Crystal, Theory, Remark, Result
amorphous 47.1In2O3–44.1GeO2–8.8SnO2 (mol%), DFT-r2SCAN, a learned potential made the glass, total dielectric constant (electronic + ionic) 13.6
amorphous Fe51B25Co16Zr8, DFT-r2SCAN, a learned potential made the glass, density ρ 7.295 g/cm3; mean coordination 11.9; avg. bond length 2.483 Å; formation energy E_f -0.0629 eV/atom
amorphous Ge25Ga18As14Se43, DFT-r2SCAN, a learned potential made the glass, total dielectric constant (electronic + ionic) 17.2
amorphous As33Ge27Te40, r²SCAN with HSE06's shift, "a learned potential made the glass; this method failed a lab check: Tauc gap, between like materials", calculated Tauc bandgap E_g 0.542 eV
amorphous In19Si17Se64, DFT-r2SCAN, a learned potential made the glass, total dielectric constant (electronic + ionic) 10.4
amorphous Ge28As27S31Te14, DFT-r2SCAN, a learned potential made the glass, total dielectric constant (electronic + ionic) 12.8
amorphous Hf57Si35Mg8 oxide, r²SCAN+rVV10, a learned potential made the glass, density ρ 6.378 g/cm3; elastic modulus 110 GPa; average cation coordination number 5.31; avg. bond length 1.970 Å; formation energy E_f -3.37 eV/atom
amorphous 52SnO2–32.4ZnO–11Ga2O3–4.6In2O3 (mol%), DFT-r2SCAN, a learned potential made the glass, total dielectric constant (electronic + ionic) 14.5
amorphous 96.9HfO2–3.1Al2O3 (mol%), r²SCAN with HSE06's shift, a learned potential made the glass, calculated Tauc bandgap E_g 5.55 eV; index of refraction at 633 nm 2.076
amorphous Si79B21 oxynitride with 64% N, r²SCAN with HSE06's shift, a learned potential made the glass, calculated Tauc bandgap E_g 4.81 eV; index of refraction at 633 nm 1.831
amorphous 64.9SnO2–19.6Ga2O3–15.5In2O3 (mol%), r²SCAN+rVV10, a learned potential made the glass, density ρ 6.228 g/cm3; elastic modulus 117 GPa; average cation coordination number 5.41; avg. bond length 2.041 Å; formation energy E_f -1.81 eV/atom
amorphous 39.7In2O3–41.3ZrO2–19Ga2O3 (mol%), r²SCAN with HSE06's shift, a learned potential made the glass, index of refraction at 633 nm 2.063
amorphous C70Si30 (2.154 g/cc), r²SCAN+rVV10, a learned potential made the glass, elastic modulus 164 GPa; mean coordination 3.34; avg. bond length 1.750 Å; formation energy E_f 0.497 eV/atom; pressure (−Tr(σ)/3) -1.9 GPa
amorphous 91SiO2–9TiO2 (mol%), r²SCAN+rVV10, a learned potential made the glass, density ρ 2.342 g/cm3; elastic modulus 63.1 GPa; average cation coordination number 4.03; avg. bond length 1.640 Å; formation energy E_f -2.98 eV/atom
amorphous 42.1In2O3–33.3Ga2O3–24.6SnO2 (mol%), r²SCAN with HSE06's shift, a learned potential made the glass, index of refraction at 633 nm 2.047
amorphous H46B44C10 (1.953 g/cc), r²SCAN with HSE06's shift, a learned potential made the glass; this method failed a lab check: refractive index, index of refraction at 633 nm 2.787
amorphous Ta31Zr27La24Si18 oxide, r²SCAN+rVV10, a learned potential made the glass, density ρ 5.965 g/cm3; elastic modulus 92.0 GPa; average cation coordination number 5.99; avg. bond length 2.137 Å; formation energy E_f -3.37 eV/atom
amorphous As50Te42Se8, r²SCAN with HSE06's shift, "a learned potential made the glass; this method failed a lab check: Tauc gap, between like materials", calculated Tauc bandgap E_g 0.781 eV
amorphous Si72H28 (1.887 g/cc), r²SCAN+rVV10, a learned potential made the glass, elastic modulus 65.0 GPa; mean coordination 3.99; avg. bond length 2.354 Å; formation energy E_f 0.204 eV/atom; pressure (−Tr(σ)/3) -0.076 GPa
amorphous Co74Y18B8, DFT-r2SCAN, a learned potential made the glass, density ρ 7.270 g/cm3; mean coordination 11.7; avg. bond length 2.653 Å; formation energy E_f 0.0155 eV/atom
amorphous Al54Si46 oxynitride with 11% N, DFT-r2SCAN, a learned potential made the glass, total dielectric constant (electronic + ionic) 6.53
amorphous Si0.81Al0.12Y0.07O0.487N0.945, r²SCAN with HSE06's shift, a learned potential made the glass, calculated Tauc bandgap E_g 4.67 eV; index of refraction at 633 nm 1.909
amorphous As17Te51Se32, r²SCAN+rVV10, a learned potential made the glass, density ρ 5.180 g/cm3; elastic modulus 17.2 GPa; mean coordination 2.31; avg. bond length 2.629 Å; formation energy E_f 0.0713 eV/atom
amorphous Ge16Se73Te11, r²SCAN with HSE06's shift, a learned potential made the glass, index of refraction at 1550 nm 2.678